{"formula": "GaTaO4", "sg": "Pna21", "case": "(010) surface, 13.9 Å film", "xc": "HSE", "ionization potential [eV]": 9.1}